First-principles data

* BeZnTe2 in No. 8, indium-for-zinc substitution (site 2 of 2), 1 out of 8: AM05 (remark: doubtful) net spin moment of the cell 0.443 μB, largest spin moment on one atom 0.093 μB
* InGaAl2Sb4 in No. 38, neutral antimony vacancy (site 2 of 6), 32-atom simulation cell: HSE06 (remark: doubtful) net spin moment of the cell 0.000 μB, largest spin moment on one atom 0.000 μB
* ZnTe in No. 216, chromium-for-zinc substitution, 1 out of 16: r2SCAN+rVV10 net spin moment of the cell 4 μB, largest spin moment on one atom 3.823 μB
* Sn2CN2O in No. 56, germanium-for-nitrogen substitution, 1 out of 16: r2SCAN net spin moment of the cell 1 μB, largest spin moment on one atom 0.098 μB
* Na2CaPbCl6 in No. 146, sulfur-for-chlorine substitution (site 2 of 2), 1 out of 18: r2SCAN+rVV10 net spin moment of the cell 1 μB, largest spin moment on one atom 0.750 μB
* cubic SnO2 in No. 205, yttrium-for-tin substitution, 1 out of 8: r2SCAN net spin moment of the cell 1 μB, largest spin moment on one atom 0.102 μB
* CdIn2Se4 in No. 121, neutral indium vacancy (site 2 of 2), 28-atom simulation cell: r2SCAN net spin moment of the cell 1 μB, largest spin moment on one atom 0.258 μB
* double perovskite LiLa2RuO6, neutral hydrogen at an interstitial site, 40-atom simulation cell: PBEsol (remark: not the ground state) net spin moment of the cell 11 μB, largest spin moment on one atom 1.511 μB
* Ag2CdSnSSe3 in No. 8, iron-for-tin substitution, 1 out of 4: LDA net spin moment of the cell 3.982 μB, largest spin moment on one atom 3.417 μB
* monoclinic ZrO2, antimony-for-zirconium substitution, 1 out of 16: r2SCAN+D3(BJ)-ATM net spin moment of the cell 1 μB, largest spin moment on one atom 0.191 μB
* Cd2Zn4S5Se in Pm, Bi substituting for Cd (next to 4 S), 1 in 4: SOGGA net spin moment of the cell 0.902 μB, largest spin moment on one atom 0.272 μB
* thortveitite-type Mn2P2O7, gold-for-manganese substitution, 1 out of 8: r2SCAN+rVV10 (remark: not the ground state; doubtful: the moment doesn't fit the electron count, so bands are partly filled on this k-mesh) net spin moment of the cell 35.66 μB, largest spin moment on one atom 4.403 μB
* Zn3Mo2O9 in No. 11, vanadium-for-zinc substitution (site 2 of 3), 1 out of 6: PBEsol net spin moment of the cell 3 μB
* KPbP in P63mc, C substituting for P, 12.5% C: r2SCAN net spin moment of the cell 1 μB
* BaTiN2 in No. 129, neutral hydrogen at an interstitial site, 32-atom simulation cell: mBEEF (remark: doubtful) net spin moment of the cell 0.145 μB, largest spin moment on one atom 0.021 μB
* Ga2TeS, neutral gallium vacancy (next to 1 Ga, 2 S and 1 Te) in a sheet, 32-atom simulation cell: r2SCAN+D3(BJ)-ATM net spin moment of the cell 1 μB, largest spin moment on one atom 0.074 μB